Simulation summary

RPBE ΔSCF on r²SCAN+rVV10 geometries run on pristine C54 TiSi2(001), surface Ti atom (bonded to H and 8 Si, and to C of the adsorbate; 0.1 Å above the adsorbate-free surface's top heavy atom) beside intact adsorbed GaMe3, surface coverage 0.64 nm⁻² (remark: its lab check passed, but had no case like this; the thin slab distorts; the surface is metastable, as it has a lower form; at best metastable, as a reacted form is lower) finished: Ti 2p3/2 binding energy shift relative to the substrate peak = 0.61 eV
r²SCAN ΔSCF on r²SCAN+rVV10 geometries run on (111) surface of TiN with a full oxygen overlayer where the next nitrogen layer would lie and hydrogen on every third oxygen atom, surface Ti atom (bonded to 2 O and 3 N, and to O of the adsorbate; 1.2 Å below the adsorbate-free surface's top heavy atom; one of 2 alike) beside reacted O3 (split into O (on Ti) and O2 (on Ti)), surface coverage 1.08 nm⁻² (remark: its lab check passed, but had no case like this; an idealized termination; other products may be lower) finished: Ti 2p3/2 binding energy shift relative to the substrate peak = 0.38 eV, ΔBE_initial(Ti 2p3/2) vs. substrate peak = 0.44 eV, final-state contribution to the Ti 2p3/2 core-level shift relative to the substrate peak = -0.06 eV